Relaxed structures from a DFT study of NO adsorbed on Si-terminated NiSi2(111) precovered with 15.6 Si per nm²

They can include metastable forms and reference structures, such as a clean host or a free molecule. Learned potentials proposed many of the starting structures, and made any amorphous part.

A slab (NNi36OSi90), relaxed in rev-vdW-DF2 with the first 54 atoms held:
128
Lattice="11.5344 0 0 -5.7672 9.9891 0 0 0 27.5" pbc="T T F"
Si 0 2.22 6
Si 3.845 2.22 6
Si 7.69 2.22 6
Si -1.922 5.55 6
Si 1.922 5.55 6
Si 5.767 5.55 6
Si -3.845 8.879 6
Si 0 8.879 6
Si 3.845 8.879 6
Ni 1.922 1.11 6.785
Ni 5.767 1.11 6.785
Ni 9.612 1.11 6.785
Ni 0 4.44 6.785
Ni 3.845 4.44 6.785
Ni 7.69 4.44 6.785
Ni -1.922 7.769 6.785
Ni 1.922 7.769 6.785
Ni 5.767 7.769 6.785
Si 0 0 7.57
Si 3.845 0 7.57
Si 7.69 0 7.57
Si -1.922 3.33 7.57
Si 1.922 3.33 7.57
Si 5.767 3.33 7.57
Si -3.845 6.659 7.57
Si 0 6.659 7.57
Si 3.845 6.659 7.57
Si 1.922 1.11 9.139
Si 5.767 1.11 9.139
Si 9.612 1.11 9.139
Si 0 4.44 9.139
Si 3.845 4.44 9.139
Si 7.69 4.44 9.139
Si -1.922 7.769 9.139
Si 1.922 7.769 9.139
Si 5.767 7.769 9.139
Ni 0 0 9.924
Ni 3.845 0 9.924
Ni 7.69 0 9.924
Ni -1.922 3.33 9.924
Ni 1.922 3.33 9.924
Ni 5.767 3.33 9.924
Ni -3.845 6.659 9.924
Ni 0 6.659 9.924
Ni 3.845 6.659 9.924
Si 0 2.22 10.709
Si 3.845 2.22 10.709
Si 7.69 2.22 10.709
Si -1.922 5.55 10.709
Si 1.922 5.55 10.709
Si 5.767 5.55 10.709
Si -3.845 8.879 10.709
Si 0 8.879 10.709
Si 3.845 8.879 10.709
Si -1.896 3.311 12.271
Si 1.949 3.314 12.283
Si 5.796 3.319 12.282
Si -3.82 6.652 12.271
Si 0.022 6.655 12.284
Si 3.87 6.652 12.267
Si -5.743 9.95 12.275
Si -1.897 9.982 12.283
Si 1.939 9.973 12.283
Ni 0.021 2.172 13.027
Ni 3.872 2.218 13.083
Ni 7.727 2.209 13.058
Ni -1.91 5.537 13.052
Ni 5.791 5.548 13.053
Ni 1.959 5.551 13.064
Ni -3.809 8.864 13.089
Ni 0.014 8.872 13.103
Ni 3.858 8.859 13.081
Si 0.027 4.409 13.739
Si 7.704 4.431 13.843
Si 1.946 1.1 13.859
Si 5.802 1.111 13.872
Si 9.638 1.087 13.868
Si 3.878 4.44 13.87
Si -1.897 7.741 13.892
Si 1.939 7.761 13.896
Si 5.788 7.762 13.87
Si 0.035 2.159 15.375
Si 3.879 2.222 15.446
Si 7.749 2.208 15.409
Si -1.878 5.506 15.403
Si 1.953 5.542 15.422
Si 5.803 5.559 15.396
Si -3.796 8.861 15.439
Si 3.864 8.852 15.437
Si 0.029 8.851 15.467
Ni 0.052 4.351 15.991
Ni 1.95 1.106 16.226
Ni 5.839 1.115 16.226
Ni 9.653 1.067 16.24
Ni 3.903 4.444 16.232
Ni 7.704 4.406 16.192
Ni 5.817 7.759 16.236
Ni -1.877 7.666 16.301
Ni 1.928 7.731 16.285
Si -1.88 9.911 16.835
Si -1.832 3.336 16.886
Si 1.923 3.366 16.94
Si 0.049 0.004 16.989
Si 5.803 3.337 16.976
Si 0.053 6.476 16.993
Si 7.699 6.616 16.976
Si 3.881 6.667 16.982
Si 1.965 9.987 17.003
Si 7.655 4.608 18.583
Si 3.915 4.662 18.645
Si 5.778 7.97 18.64
Si 9.715 1.31 18.65
Si 1.831 1.423 18.678
Si 6.011 1.512 18.721
Si -2.042 7.737 18.689
Si 1.914 8.032 18.671
Si 0.062 5.045 19.042
Si 3.959 0.514 19.121
Si -1.84 3.628 19.341
Si 1.92 3.659 19.471
Si 7.582 6.74 19.634
Si 3.845 6.91 19.572
Si 0.044 0.187 19.678
Si 7.826 0.272 19.675
Si 5.824 3.662 19.741
Si -0.039 7.273 19.819
N -1.846 9.004 20.023
O -0.669 8.558 20.815

A slab (NNi36OSi90), relaxed in rev-vdW-DF2 with the first 54 atoms held:
128
Lattice="11.5344 0 0 -5.7672 9.9891 0 0 0 27.5" pbc="T T F"
Si 0 2.22 6
Si 3.845 2.22 6
Si 7.69 2.22 6
Si -1.922 5.55 6
Si 1.922 5.55 6
Si 5.767 5.55 6
Si -3.845 8.879 6
Si 0 8.879 6
Si 3.845 8.879 6
Ni 1.922 1.11 6.785
Ni 5.767 1.11 6.785
Ni 9.612 1.11 6.785
Ni 0 4.44 6.785
Ni 3.845 4.44 6.785
Ni 7.69 4.44 6.785
Ni -1.922 7.769 6.785
Ni 1.922 7.769 6.785
Ni 5.767 7.769 6.785
Si 0 0 7.57
Si 3.845 0 7.57
Si 7.69 0 7.57
Si -1.922 3.33 7.57
Si 1.922 3.33 7.57
Si 5.767 3.33 7.57
Si -3.845 6.659 7.57
Si 0 6.659 7.57
Si 3.845 6.659 7.57
Si 1.922 1.11 9.139
Si 5.767 1.11 9.139
Si 9.612 1.11 9.139
Si 0 4.44 9.139
Si 3.845 4.44 9.139
Si 7.69 4.44 9.139
Si -1.922 7.769 9.139
Si 1.922 7.769 9.139
Si 5.767 7.769 9.139
Ni 0 0 9.924
Ni 3.845 0 9.924
Ni 7.69 0 9.924
Ni -1.922 3.33 9.924
Ni 1.922 3.33 9.924
Ni 5.767 3.33 9.924
Ni -3.845 6.659 9.924
Ni 0 6.659 9.924
Ni 3.845 6.659 9.924
Si 0 2.22 10.709
Si 3.845 2.22 10.709
Si 7.69 2.22 10.709
Si -1.922 5.55 10.709
Si 1.922 5.55 10.709
Si 5.767 5.55 10.709
Si -3.845 8.879 10.709
Si 0 8.879 10.709
Si 3.845 8.879 10.709
Si -1.902 3.306 12.279
Si 1.956 3.297 12.274
Si 5.795 3.315 12.284
Si -3.824 6.654 12.262
Si 0.031 6.651 12.276
Si 3.879 6.654 12.266
Si -5.739 9.95 12.281
Si -1.886 9.968 12.287
Si 1.951 9.977 12.287
Ni 0.027 2.172 13.045
Ni -1.919 5.548 13.045
Ni 1.975 5.529 13.028
Ni 5.795 5.548 13.046
Ni 3.873 2.203 13.078
Ni 7.717 2.211 13.091
Ni -3.805 8.857 13.086
Ni 0.039 8.859 13.096
Ni 3.865 8.859 13.094
Si 0.025 4.423 13.684
Si 3.898 4.426 13.844
Si 1.959 1.083 13.867
Si 5.794 1.091 13.883
Si 9.638 1.09 13.867
Si 7.701 4.436 13.856
Si 1.955 7.727 13.872
Si -1.885 7.754 13.897
Si 5.806 7.759 13.873
Si 0.051 2.142 15.398
Si 3.903 2.19 15.44
Si -1.893 5.517 15.386
Si 1.992 5.478 15.364
Si 5.824 5.56 15.394
Si 3.886 8.846 15.446
Si 7.741 2.202 15.464
Si 0.068 8.822 15.464
Si -3.771 8.854 15.452
Ni 0.054 4.362 15.91
Ni 1.987 1.074 16.236
Ni 5.824 1.066 16.243
Ni 9.662 1.092 16.238
Ni 3.951 4.404 16.186
Ni 7.702 4.43 16.206
Ni 1.966 7.614 16.246
Ni 5.824 7.768 16.238
Ni -1.831 7.705 16.285
Si -1.818 3.362 16.847
Si 1.928 3.356 16.826
Si 2.008 9.842 16.869
Si 0.048 0.022 17.01
Si 5.828 3.304 16.998
Si 0.018 6.428 16.958
Si -3.792 6.646 16.999
Si 3.948 6.612 16.981
Si -1.871 9.966 17.009
Si 3.955 4.57 18.62
Si 1.885 7.204 18.573
Si 5.737 7.951 18.638
Si 1.829 1.312 18.665
Si 5.636 1.382 18.703
Si 9.621 1.392 18.721
Si 7.694 4.64 18.653
Si -1.941 7.939 18.671
Si 7.588 0.203 19.198
Si 1.843 3.668 19.202
Si -1.685 3.752 19.185
Si 0.165 5.436 19.175
Si -0.052 0.173 19.603
Si 3.737 0.217 19.571
Si 3.922 6.727 19.636
Si -3.882 6.881 19.587
N 1.012 8.422 19.582
Si 5.805 3.553 19.664
Si -0.365 7.538 20.461
O 2.009 9.188 20.536

A slab (NNi36OSi90), relaxed in rev-vdW-DF2 with the first 54 atoms held:
128
Lattice="11.5344 0 0 -5.7672 9.9891 0 0 0 27.5" pbc="T T F"
Si 0 2.22 6
Si 3.845 2.22 6
Si 7.69 2.22 6
Si -1.922 5.55 6
Si 1.922 5.55 6
Si 5.767 5.55 6
Si -3.845 8.879 6
Si 0 8.879 6
Si 3.845 8.879 6
Ni 1.922 1.11 6.785
Ni 5.767 1.11 6.785
Ni 9.612 1.11 6.785
Ni 0 4.44 6.785
Ni 3.845 4.44 6.785
Ni 7.69 4.44 6.785
Ni -1.922 7.769 6.785
Ni 1.922 7.769 6.785
Ni 5.767 7.769 6.785
Si 0 0 7.57
Si 3.845 0 7.57
Si 7.69 0 7.57
Si -1.922 3.33 7.57
Si 1.922 3.33 7.57
Si 5.767 3.33 7.57
Si -3.845 6.659 7.57
Si 0 6.659 7.57
Si 3.845 6.659 7.57
Si 1.922 1.11 9.139
Si 5.767 1.11 9.139
Si 9.612 1.11 9.139
Si 0 4.44 9.139
Si 3.845 4.44 9.139
Si 7.69 4.44 9.139
Si -1.922 7.769 9.139
Si 1.922 7.769 9.139
Si 5.767 7.769 9.139
Ni 0 0 9.924
Ni 3.845 0 9.924
Ni 7.69 0 9.924
Ni -1.922 3.33 9.924
Ni 1.922 3.33 9.924
Ni 5.767 3.33 9.924
Ni -3.845 6.659 9.924
Ni 0 6.659 9.924
Ni 3.845 6.659 9.924
Si 0 2.22 10.709
Si 3.845 2.22 10.709
Si 7.69 2.22 10.709
Si -1.922 5.55 10.709
Si 1.922 5.55 10.709
Si 5.767 5.55 10.709
Si -3.845 8.879 10.709
Si 0 8.879 10.709
Si 3.845 8.879 10.709
Si -1.903 3.316 12.282
Si 1.954 3.295 12.28
Si 5.794 3.314 12.282
Si -3.827 6.647 12.274
Si 0.033 6.641 12.285
Si 3.891 6.649 12.28
Si -5.737 9.972 12.258
Si -1.903 9.98 12.273
Si 1.944 9.98 12.282
Ni 1.985 5.513 13.046
Ni -3.825 8.868 13.045
Ni 0.017 2.175 13.059
Ni 3.876 2.202 13.098
Ni 7.717 2.204 13.086
Ni 5.798 5.532 13.098
Ni -1.907 5.552 13.059
Ni 0.006 8.865 13.059
Ni 3.893 8.887 13.059
Si 0.027 4.413 13.732
Si 1.958 7.759 13.731
Si 1.944 1.085 13.868
Si 5.803 1.084 13.883
Si 9.635 1.097 13.909
Si 3.895 4.411 13.894
Si 7.73 4.421 13.883
Si -1.915 7.765 13.851
Si 5.8 7.763 13.868
Si 0.021 2.188 15.425
Si -1.86 5.541 15.42
Si 2.029 5.487 15.411
Si 0.038 8.829 15.42
Si -3.83 8.871 15.392
Si 3.882 8.877 15.425
Si 3.886 2.184 15.455
Si 7.754 2.183 15.454
Si 5.819 5.532 15.455
Ni 0.078 4.416 15.976
Ni 1.982 7.713 15.975
Ni 1.959 1.078 16.223
Ni -1.922 7.769 16.198
Ni 5.813 7.753 16.223
Ni 5.839 1.031 16.261
Ni 9.649 1.088 16.309
Ni 3.944 4.382 16.334
Ni 7.793 4.416 16.261
Si 0.095 6.605 16.785
Si 1.908 3.342 16.909
Si 5.865 3.273 16.882
Si 3.827 6.666 16.907
Si -3.811 6.662 16.97
Si -5.721 9.962 16.994
Si -1.908 9.958 16.97
Si -1.751 3.395 17.051
Si 1.951 9.807 17.05
Si 1.782 1.139 18.642
Si 5.546 1.215 18.584
Si 9.506 1.173 18.649
Si 7.489 4.58 18.585
Si -2.136 7.894 18.641
Si 5.674 7.878 18.642
Si 3.637 4.561 18.809
Si -0.597 4.348 19.136
Si -0.138 6.741 19.128
Si 1.704 8.336 19.136
Si 1.608 3.404 19.318
Si 3.624 6.896 19.315
Si 5.622 3.415 19.528
Si 3.685 0.087 19.625
Si 11.406 0.076 19.619
Si 7.535 6.756 19.625
Si 7.486 0.682 19.862
Si 8.921 3.167 19.863
N 7.616 2.264 20.764
O 6.375 2.98 21.047

A slab (NNi36OSi90), relaxed in rev-vdW-DF2 with the first 54 atoms held:
128
Lattice="11.5344 0 0 -5.7672 9.9891 0 0 0 27.5" pbc="T T F"
Si 0 2.22 6
Si 3.845 2.22 6
Si 7.69 2.22 6
Si -1.922 5.55 6
Si 1.922 5.55 6
Si 5.767 5.55 6
Si -3.845 8.879 6
Si 0 8.879 6
Si 3.845 8.879 6
Ni 1.922 1.11 6.785
Ni 5.767 1.11 6.785
Ni 9.612 1.11 6.785
Ni 0 4.44 6.785
Ni 3.845 4.44 6.785
Ni 7.69 4.44 6.785
Ni -1.922 7.769 6.785
Ni 1.922 7.769 6.785
Ni 5.767 7.769 6.785
Si 0 0 7.57
Si 3.845 0 7.57
Si 7.69 0 7.57
Si -1.922 3.33 7.57
Si 1.922 3.33 7.57
Si 5.767 3.33 7.57
Si -3.845 6.659 7.57
Si 0 6.659 7.57
Si 3.845 6.659 7.57
Si 1.922 1.11 9.139
Si 5.767 1.11 9.139
Si 9.612 1.11 9.139
Si 0 4.44 9.139
Si 3.845 4.44 9.139
Si 7.69 4.44 9.139
Si -1.922 7.769 9.139
Si 1.922 7.769 9.139
Si 5.767 7.769 9.139
Ni 0 0 9.924
Ni 3.845 0 9.924
Ni 7.69 0 9.924
Ni -1.922 3.33 9.924
Ni 1.922 3.33 9.924
Ni 5.767 3.33 9.924
Ni -3.845 6.659 9.924
Ni 0 6.659 9.924
Ni 3.845 6.659 9.924
Si 0 2.22 10.709
Si 3.845 2.22 10.709
Si 7.69 2.22 10.709
Si -1.922 5.55 10.709
Si 1.922 5.55 10.709
Si 5.767 5.55 10.709
Si -3.845 8.879 10.709
Si 0 8.879 10.709
Si 3.845 8.879 10.709
Si -1.896 3.304 12.277
Si 1.956 3.314 12.279
Si 5.794 3.322 12.281
Si -3.818 6.647 12.279
Si 0.023 6.646 12.269
Si 3.869 6.648 12.278
Si -5.74 9.979 12.27
Si -1.895 9.98 12.283
Si 1.948 9.984 12.278
Ni -1.892 5.521 13.034
Ni 0.035 2.205 13.075
Ni 3.882 2.209 13.09
Ni 7.709 2.213 13.097
Ni 1.936 5.539 13.051
Ni 5.795 5.545 13.077
Ni -3.824 8.871 13.068
Ni 0.03 8.865 13.059
Ni 3.875 8.873 13.059
Si -1.899 7.743 13.807
Si 1.956 7.757 13.844
Si 1.956 1.097 13.877
Si 5.795 1.082 13.888
Si 9.644 1.101 13.866
Si 0.025 4.424 13.861
Si 3.861 4.441 13.855
Si 7.723 4.439 13.865
Si 5.794 7.763 13.875
Si 0.056 2.193 15.429
Si 3.89 2.195 15.446
Si 7.73 2.204 15.445
Si -1.87 5.509 15.384
Si 1.946 5.534 15.398
Si 5.815 5.543 15.435
Si 0.038 8.836 15.408
Si -3.786 8.86 15.419
Si 3.9 8.876 15.403
Ni -1.879 7.695 16.111
Ni 9.649 1.094 16.229
Ni 0.047 4.4 16.224
Ni 3.855 4.442 16.205
Ni 7.762 4.448 16.23
Ni 1.992 7.737 16.188
Ni 5.815 7.755 16.242
Ni 5.809 1.012 16.294
Ni 1.99 1.068 16.253
Si 5.814 3.257 16.804
Si 0.029 6.646 16.927
Si -1.878 3.325 16.982
Si 1.961 3.314 16.989
Si -3.768 6.681 16.997
Si 3.892 6.661 16.98
Si -1.899 9.883 17.005
Si 2.003 9.944 16.989
Si -5.718 9.987 16.981
Si 9.64 1.243 18.635
Si -0.051 4.599 18.634
Si 1.98 7.871 18.576
Si 5.897 0.912 18.654
Si 2.026 1.29 18.662
Si 7.812 4.717 18.693
Si 3.644 4.808 18.698
Si 5.77 7.935 18.651
Si -1.957 8.139 18.77
Si 5.679 3.787 19.086
Si -0.016 6.878 19.465
Si 0.074 0.199 19.557
Si -1.912 3.462 19.64
Si 1.856 3.529 19.621
Si -3.803 6.919 19.623
Si 2.073 9.987 19.631
Si 3.835 6.943 19.711
Si 3.923 0.386 19.882
N 5.65 2.237 19.858
O 4.592 1.776 20.763

A slab (NNi36OSi90), relaxed in rev-vdW-DF2 with the first 54 atoms held:
128
Lattice="11.5344 0 0 -5.7672 9.9891 0 0 0 27.5" pbc="T T F"
Si 0 2.22 6
Si 3.845 2.22 6
Si 7.69 2.22 6
Si -1.922 5.55 6
Si 1.922 5.55 6
Si 5.767 5.55 6
Si -3.845 8.879 6
Si 0 8.879 6
Si 3.845 8.879 6
Ni 1.922 1.11 6.785
Ni 5.767 1.11 6.785
Ni 9.612 1.11 6.785
Ni 0 4.44 6.785
Ni 3.845 4.44 6.785
Ni 7.69 4.44 6.785
Ni -1.922 7.769 6.785
Ni 1.922 7.769 6.785
Ni 5.767 7.769 6.785
Si 0 0 7.57
Si 3.845 0 7.57
Si 7.69 0 7.57
Si -1.922 3.33 7.57
Si 1.922 3.33 7.57
Si 5.767 3.33 7.57
Si -3.845 6.659 7.57
Si 0 6.659 7.57
Si 3.845 6.659 7.57
Si 1.922 1.11 9.139
Si 5.767 1.11 9.139
Si 9.612 1.11 9.139
Si 0 4.44 9.139
Si 3.845 4.44 9.139
Si 7.69 4.44 9.139
Si -1.922 7.769 9.139
Si 1.922 7.769 9.139
Si 5.767 7.769 9.139
Ni 0 0 9.924
Ni 3.845 0 9.924
Ni 7.69 0 9.924
Ni -1.922 3.33 9.924
Ni 1.922 3.33 9.924
Ni 5.767 3.33 9.924
Ni -3.845 6.659 9.924
Ni 0 6.659 9.924
Ni 3.845 6.659 9.924
Si 0 2.22 10.709
Si 3.845 2.22 10.709
Si 7.69 2.22 10.709
Si -1.922 5.55 10.709
Si 1.922 5.55 10.709
Si 5.767 5.55 10.709
Si -3.845 8.879 10.709
Si 0 8.879 10.709
Si 3.845 8.879 10.709
Si -1.894 3.311 12.28
Si 1.941 3.31 12.282
Si 5.796 3.314 12.278
Si -3.806 6.646 12.266
Si 0.009 6.656 12.274
Si 3.852 6.662 12.283
Si -5.735 9.977 12.288
Si -1.888 9.965 12.266
Si 1.951 9.978 12.28
Ni 5.8 5.56 13.019
Ni 0.03 2.206 13.093
Ni 3.877 2.176 13.062
Ni 7.712 2.204 13.076
Ni -1.896 5.529 13.083
Ni 1.912 5.545 13.058
Ni -3.799 8.854 13.052
Ni 0.028 8.876 13.082
Ni 3.872 8.874 13.089
Si 3.87 4.428 13.689
Si 7.699 4.43 13.834
Si 5.811 7.769 13.843
Si 1.957 1.072 13.864
Si 5.805 1.093 13.904
Si 9.637 1.105 13.899
Si 0.016 4.421 13.897
Si -1.879 7.752 13.879
Si 1.944 7.766 13.872
Si 3.901 2.195 15.421
Si 7.713 2.205 15.436
Si -1.894 5.508 15.426
Si 1.893 5.555 15.415
Si 5.771 5.564 15.357
Si -3.754 8.839 15.402
Si 0.053 8.879 15.445
Si 0.08 2.186 15.46
Si 3.897 8.877 15.451
Ni 3.83 4.458 15.919
Ni 1.992 1.04 16.222
Ni 7.612 4.439 16.182
Ni 1.965 7.773 16.249
Ni 5.835 7.791 16.199
Ni 5.815 1.129 16.308
Ni 9.656 1.123 16.293
Ni 0.012 4.407 16.34
Ni -1.852 7.714 16.251
Si 2.041 3.323 16.836
Si 3.909 6.58 16.826
Si 9.591 3.352 16.895
Si -3.803 6.647 16.935
Si 5.64 3.397 16.983
Si 0.082 6.628 17.029
Si -1.85 9.941 16.982
Si -5.697 9.97 16.997
Si 1.989 9.968 17.024
Si 7.986 4.373 18.476
Si 6.097 7.66 18.642
Si 2.158 0.9 18.663
Si 9.838 0.898 18.703
Si 6.073 0.96 18.712
Si -1.655 7.639 18.672
Si 2.138 7.563 18.66
Si 0.213 4.316 18.797
Si 2.327 3.197 19.191
Si 4.574 4.046 19.158
Si 4.184 6.396 19.222
Si -1.678 3.109 19.632
Si -3.531 6.483 19.603
Si -1.639 9.84 19.607
Si 0.243 6.53 19.704
Si 2.196 9.721 19.659
Si -5.492 9.813 19.663
Si 6.617 3.026 19.84
N 8.962 3.546 21.042
O 7.664 2.911 21.172
